Within HSE06 hybrid DFT, ZrTaNb2Ge2 [P4mm] is found to have a V/N of 17.7 Å³ per atom.

Ca2SiS4 [Ama2, #40] was studied in DFT-LDA (remark: doubtful: it includes the strain energy of another functional's geometry), where its formation enthalpy equals -1.66 eV/atom.

MgLaAg2Zn2 [P-3m1] was studied in r2SCAN meta-GGA, where its V/N equals 20.9 Å³ per atom.

Within r2SCAN meta-GGA, LuScSe2 [R-3m] is found to have a V/N of 21.2 Å³ per atom.

Hg2MgSSe2 [P3m1, #156] was studied in r2SCAN meta-GGA, where its theoretical density equals 6.253 g cm⁻³, its mean distance to the closest neighbouring atom equals 2.582 Å, its cell length a equals 4.260 Å, its c-axis lattice parameter equals 20.80 Å and its average distance from the Mg site to its 4 nearest neighbors equals 2.548 Å.

Within MACE-MPA-0 (machine-learned potential), Pd2PtSn [P4/mmm, #123] (-4.5% biaxial strain in the (001) plane, other dimensions held) is found to have a strain energy Es of 86.95 meV/atom and an avg. in-plane stress (+ = tension) of -20.88 GPa.

Within r2SCAN meta-GGA, BaAuSn [P63/mmc, #194] (-0.75% biaxial strain in the (11-20) plane) is found to have an electronic density of states near the Fermi level (within about 0.2 eV) of 1.005 states/eV per atom, a strain energy Es of 0.638 meV/atom and an avg. in-plane stress (+ = tension) of -0.426 GPa.

Within HSE06 hybrid DFT, LaInOTe2 [Aem2, #39] is found to have a V/N of 26.8 Å³ per atom.